| Crystal | System | Method | Remark | Result |
|---|---|---|---|---|
| single gas-phase pair of neutral Ba and Bi atoms | lowest electronic state found, relative to the separate atoms | scalar-relativistic PBE0 | not checked against measurements | interaction energy ΔE$_{int}$ at 0.9 Å 625.4 eV; interaction energy ΔE$_{int}$ at 1 Å 402.4 eV; interaction energy ΔE$_{int}$ at 1.1 Å 265.3 eV |
| single gas-phase pair of neutral Zn and Ge atoms | lowest electronic state found, relative to the separate atoms | scalar-relativistic LDA | not checked against measurements | interaction energy ΔE$_{int}$ at 0.6 Å 830.3 eV; interaction energy ΔE$_{int}$ at 0.7 Å 480.2 eV; interaction energy ΔE$_{int}$ at 0.8 Å 287.3 eV; interaction energy ΔE$_{int}$ at 0.9 Å 168.9 eV; interaction energy ΔE$_{int}$ at 1 Å 100.1 eV; interaction energy ΔE$_{int}$ at 1.1 Å 60.95 eV |